First-principles data

| formula | case | functional | remark | result |
|---|---|---|---|---|
| Si(100)(2×1)-Cl, one Cl atop each dimer atom | etch step (*Si)2(*SiCl)GeCl + HCl(g) → (*Si)(*SiCl)GeCl2 + *SiH (HCl breaking the Ge-Si back bond; Ge in place of the reacting Si atom), 1.18 nm² surface cell | rev-vdW-DF2//r2SCAN+rVV10 | not checked against measurements | initial-state adsorption energy E<sub>ads</sub> (negative values indicate binding) -0.16 eV; E(product) − E(separated reactants) 0.43 eV |
| Cd-doped tetragonal (P42/nmc) Hf<sub>0.5</sub>Zr<sub>0.5</sub>O<sub>2</sub> with Cd on 6.25% of cation sites and compensating vacancies on 3.12% of O sites | zero external stress, random alloy modelled by one Hf<sub>15</sub>Zr<sub>15</sub>Cd<sub>2</sub>O<sub>62</sub> SQS | r²SCAN | the same calculation in r2SCAN+rVV10 missed its lab check; the tetragonal cell is distorted, and is tetragonal only on average | ΔE relative to the polar Pca2_1 phase -3.5 meV per formula unit |
| ligand-exchange channel of the gas-phase Ga(CH<sub>3</sub>)<sub>3</sub> + SiH<sub>3</sub>N(CH<sub>3</sub>)<sub>2</sub> reaction leading to Ga(N(CH<sub>3</sub>)<sub>2</sub>)(CH<sub>3</sub>)<sub>2</sub> + SiH<sub>3</sub>CH<sub>3</sub> | - | CCSD(T)//ωB97X-D3(BJ) | not checked against measurements | heat of reaction ΔH at 298 K -22.5 kJ/mol |
| monoclinic hafnia | Co at an interstitial site, total magnetic moment 2 μB for q = +3 and 1 μB for q = +2 | HSE | such values missed their lab check | emission FWHM at 0 K for electron capture in charge state +3 0.51 eV |
| amorphous SiO2 with 1.4 free OH per nm² | etch step (*O)3Si(OH) + HF(g) + H2O(g) → (*O)2SiF(OH) + *OH + H2O(g) (HF breaking the Si-O back bond, with H2O as the proton's relay), at the Si that starts bonded to O at 1.62, O at 1.63, O at 1.65 and O at 1.66 Å, whose 1.66 Å bond breaks, 1.45 nm² cell | HSE06-D3(BJ)//r2SCAN+rVV10 | not checked against measurements; a lower adsorbed state, with the proton already passed, may exist; one patch of a glass that a learned potential made; one site of one small amorphous model; the surface is metastable, as it has a lower form | co-adsorption energy of the two reactant molecules (negative if bound) -1.16 eV |
| the reaction N2H4* + O* → NH2NH* + OH* on Ru(0001) | - | RPBE//rev-vdW-DF2 | - | E<sub>TS</sub> − E<sub>IS</sub>, with the reactants adsorbed separately as the initial state 0.56 eV |
| amorphous Si<sub>3</sub>N<sub>4</sub> with surface densities of 4.3 NH<sub>2</sub> and 4.3 NH per nm² | tetrakis(dimethylamido)hafnium adsorbed on a full inhibitor layer of trichloro(propyl)silane (bound by Si(nPr)Cl3 + H* → SiC3H7Cl2* + HCl; 2.6 per nm²), less one molecule per cell,, 1.16 nm² supercell | HSE06-D3(BJ)//r2SCAN+rVV10 | not checked against measurements; a better pose may have been missed; one patch of a glass that a learned potential made; the slab has a lower form | molecular adsorption energy (negative if bound) -0.69 eV |
| the reaction SiCl2F2* → SiClF2* + Cl* on Ni/Si-terminated NiSi(111) | - | RPBE//rev-vdW-DF2 | - | apparent activation barrier, referenced to the gas-phase reactant 0.92 eV |